First-principles data

At the LAK ΔSCF on r²SCAN geometries level, a Ga atom (neighbours O at 1.83, 1.89 and 1.90 Å; H at 1.55 Å; nearest metal Zn at 3.06 Å; 1.55 Å from the defect) at interstitial H (charge -1; as H on metal; nearest metals Ga at 1.6 Å, In at 2.9 Å, Zn at 2.9 Å, In at 3.1 Å and Zn at 3.1 Å) in amorphous InGaZnO4 with a low mass density of 4.75 g cm⁻³ (remark: not checked against measurements; a learned potential made the glass; the structure isn't a minimum in HSE06; usually not the lowest form at this charge; includes a lasting rearrangement of the glass; without the cell's charged background, about 0.2 eV higher per unit of positive charge) shows a core-level Ga 2p binding-energy shift (relative to its element's mean in the defect-free film) of -0.22 eV.

At the HSE06 ΔSCF on r²SCAN geometries level, a Ga atom (neighbours O at 1.90, 1.91, 1.97 and 2.02 Å; H at 1.72 Å; nearest metal Ga at 3.11 Å; 1.72 Å from the defect) at an O vacancy holding one H (charge +1; as H on metal; the missing O was bonded to 1 In and 2 Ga; nearest metals Ga at 2.1 Å, Ga at 2.5 Å, In at 3.1 Å, Ga at 3.2 Å and Ga at 3.6 Å) in amorphous indium gallium oxide with an atomic In:Ga ratio of 2:1 (remark: not checked against measurements; a learned potential made the glass; without the cell's charged background, about 0.2 eV higher per unit of positive charge) shows a core-level Ga 2p binding-energy shift (relative to its element's mean in the defect-free film) of 0.01 eV.

According to HSE06 ΔSCF on r²SCAN geometries, a random atom in amorphous In-Ga-Zn-O (In:Ga:Zn = 3:1:2) (free of defects) (remark: not checked against measurements; a learned potential made the glass) has a core-level Ga 2p binding-energy shift (relative to its element's mean in the defect-free film, mean over 14 sites) of -0.03 eV, a core-level Ga 2p binding-energy shift (relative to its element's mean in the defect-free film, lowest of 14 sites) of -0.30 eV, a core-level Ga 2p binding-energy shift (relative to its element's mean in the defect-free film, highest of 14 sites) of 0.30 eV, a scatter (1σ) of the core-level Ga 2p binding-energy shift (over 14 sites) of 0.18 eV, a core-level Ga 2p binding-energy shift (relative to its element's mean in the defect-free film, mean over the 9 sites where it's bonded to 4 O) of 0.02 eV and a core-level Ga 2p binding-energy shift (relative to its element's mean in the defect-free film, mean over the 5 sites where it's bonded to 5 O) of -0.11 eV.

According to HSE06 ΔSCF on r²SCAN geometries, the Ga–S complex (Ga_i–S_O) in beta-gallium oxide (charge +1, on the Ga site with 6 O at 1.94 to 2.08 Å and the O site with 3 Ga at 1.84 to 1.94 Å, atom: Ga with 3 O at 1.95 to 2.01 Å, 1 Ga at 2.23 Å and 1 S at 2.31 Å, part of the defect) (remark: such values missed their lab check, which had only other elements) has a core-level Ga 2p binding-energy shift (relative to the mean over Ga's sites in the perfect crystal) of -0.68 eV.

According to HSE06 ΔSCF on r²SCAN geometries, a Ga atom (neighbours O at 1.86, 1.86 and 1.88 Å; H at 1.60 Å; nearest metal Ga at 3.02 Å; 1.6 Å from the defect) at an O vacancy holding two H (charge 0; as two H on metals; the missing O was bonded to 3 Ga; nearest metals Ga at 1.8 Å, Ga at 2.0 Å, Ga at 2.4 Å, Ga at 2.8 Å and Zn at 3.2 Å) in amorphous In-Ga-Zn-O (In:Ga:Zn = 1:4:1) (remark: not checked against measurements; a learned potential made the glass) has a core-level Ga 2p binding-energy shift (relative to its element's mean in the defect-free film) of -0.01 eV.

According to LAK ΔSCF on r²SCAN geometries, a Ga atom (neighbours O at 1.81, 1.85, 1.88 and 1.96 Å; nearest metal Zn at 2.95 Å) in amorphous In-Ga-Zn-O (In:Ga:Zn = 1:1:4) (sample 4, generated by quenching, no defect introduced) (remark: not checked against measurements; a learned potential made the glass) has a core-level Ga 2p binding-energy shift (relative to its element's mean in the defect-free film) of 0.47 eV.

According to LAK ΔSCF on r²SCAN geometries, a Ga atom (with a share of the trapped electrons; neighbours O at 1.87, 1.91 and 1.95 Å; nearest metal In at 2.63 Å; 1.64 Å from the defect) at an O vacancy holding one H (charge -1; as H on metal; the missing O was bonded to 2 In and 2 Zn; nearest metals Ga at 1.6 Å, In at 1.6 Å, Zn at 2.1 Å, Ga at 3.2 Å and Zn at 3.4 Å) in amorphous In-Ga-Zn-O (In:Ga:Zn = 3:1:1) (remark: not checked against measurements; a learned potential made the glass; it may ionize in a larger cell; metals trap two of the electrons, and in HSE06 such forms are almost never as stable as charge +1; without the cell's charged background, about 0.2 eV higher per unit of positive charge) has a core-level Ga 2p binding-energy shift (relative to its element's mean in the defect-free film) of -0.44 eV.

According to r²SCAN ΔSCF, a Ga atom (with a share of the trapped electrons; neighbours O at 1.84, 1.93 and 1.95 Å; nearest metal Zn at 2.34 Å; 1.53 Å from the defect) at an O vacancy (charge 0; the missing O was bonded to 1 Ga and 2 Zn; nearest metals Ga at 1.5 Å, Zn at 1.6 Å, Zn at 2.6 Å, Ga at 2.9 Å and Zn at 3.7 Å) in amorphous In-Ga-Zn-O (In:Ga:Zn = 1:3:6) (remark: not checked against measurements; a learned potential made the glass; includes a lasting rearrangement of the glass) has a core-level Ga 2p binding-energy shift (relative to its element's mean in the defect-free film) of -0.91 eV.

According to r²SCAN ΔSCF, a Ga atom (neighbours O at 1.84, 1.84, 1.85 and 1.86 Å; nearest metal Zn at 2.76 Å) in amorphous gallium zinc oxide with an atomic Ga:Zn ratio of 1:2 (sample 1, generated by quenching, no defect introduced) (remark: not checked against measurements; a learned potential made the glass) has a core-level Ga 2p binding-energy shift (relative to its element's mean in the defect-free film) of -0.05 eV.

At the HSE06 ΔSCF level, a Ga atom (bonded to 4 N at 1.89 to 2.34 Å and 1 H at 1.94 Å; bonded to the added H; 3.4 Å into the Al0.25Ga0.75N from the interface at the Ga face (0001) of GaN) at interstitial H (charge +1; 5.4 Å into the Al0.25Ga0.75N from the interface at the Ga face (0001) of GaN) in a stack of fully strained Al0.25Ga0.75N on (0001) GaN (remark: atoms' shifts narrowly missed their lab check; one small model of the interface; the alloy is an ordered stand-in) shows a core-level Ga 2p binding-energy shift (relative to the same atom without the defect) of 1.13 eV.

At the r²SCAN ΔSCF on HSE06 geometries level, a Ga atom (bonded to 3 N at 1.93 to 1.94 Å and 1 O at 1.94 Å; 0.9 Å into the GaN from the interface at the Ga face (0001) of GaN) in a stack of SiO2/GaN stack with interfaces on the polar GaN faces (remark: atoms' shifts narrowly missed their lab check; one small model of the interface) shows a core-level Ga 2p binding-energy shift (relative to the mean line inside the GaN) of 0.29 eV.

According to HSE06 ΔSCF on r²SCAN geometries, the metal atom (of those within 4 Å) whose 1s level changes most at an O vacancy (charge +2) in amorphous indium gallium oxide with an atomic In:Ga ratio of 1:5 (remark: not checked against measurements; a learned potential made the glass; without the cell's charged background, about 0.2 eV higher per unit of positive charge; some sites include a lasting rearrangement of the glass) has a core-level Ga 2p binding-energy shift (relative to its element's mean in the defect-free film, mean over 6 sites where that is Ga) of 0.62 eV, a core-level Ga 2p binding-energy shift (relative to its element's mean in the defect-free film, lowest of 6 sites where that is Ga) of 0.08 eV and a core-level Ga 2p binding-energy shift (relative to its element's mean in the defect-free film, highest of 6 sites where that is Ga) of 0.92 eV.

At the LAK ΔSCF on r²SCAN geometries level, a Ga atom (neighbours O at 1.78, 1.83, 1.88 and 2.04 Å; nearest metal Ga at 2.85 Å; 3.0 Å from the defect) at an O vacancy (charge +2; the missing O was bonded to 1 In and 2 Ga; nearest metals Ga at 2.2 Å, In at 2.6 Å, Ga at 3.0 Å, Zn at 3.4 Å and In at 3.5 Å) in amorphous In-Ga-Zn-O (In:Ga:Zn = 1:3:2) (remark: not checked against measurements; a learned potential made the glass; includes a lasting rearrangement of the glass; without the cell's charged background, about 0.2 eV higher per unit of positive charge) shows a core-level Ga 2p binding-energy shift (relative to its element's mean in the defect-free film) of 0.68 eV.

According to LAK ΔSCF on r²SCAN geometries, a Ga atom (with a share of the trapped electrons; neighbours O at 1.90, 1.94 and 1.98 Å; nearest metal In at 2.64 Å; 3.4 Å from the defect) at interstitial H (charge -1; as a hydroxyl; nearest metals Zn at 2.3 Å, Ga at 2.4 Å, Ga at 2.4 Å, In at 2.8 Å and In at 2.9 Å) in amorphous In-Ga-Zn oxide (In:Ga:Zn = 2:2:1) (remark: not checked against measurements; a learned potential made the glass; it may ionize in a larger cell; metals trap two of the electrons, and in HSE06 such forms are almost never as stable as charge +1; without the cell's charged background, about 0.2 eV higher per unit of positive charge) has a core-level Ga 2p binding-energy shift (relative to its element's mean in the defect-free film) of -0.55 eV.

At the HSE06 ΔSCF on r²SCAN geometries level, a Ga atom (neighbours O at 1.81, 1.86, 1.90, 1.91 and 2.10 Å; nearest metal Ga at 2.90 Å) in amorphous gallium zinc oxide with an atomic Ga:Zn ratio of 5:1 (sample 2, generated by quenching, no defect introduced) (remark: not checked against measurements; a learned potential made the glass) shows a core-level Ga 2p binding-energy shift (relative to its element's mean in the defect-free film) of -0.03 eV.

At the r²SCAN ΔSCF level, an O substitutional on N (O_N) in GaN (gallium nitride) (charge +1, atom: Ga with 3 N at 1.92 Å and 1 O at 2.03 Å, 2.0 Å from the defect) (remark: such values missed their lab check, which had only other elements) shows a core-level Ga 2p binding-energy shift (relative to the perfect crystal) of 0.91 eV, an initial-state part of the Ga 2p shift (relative to the perfect crystal) of 0.84 eV and a final-state (screening) part of the Ga 2p shift (relative to the perfect crystal) of 0.07 eV.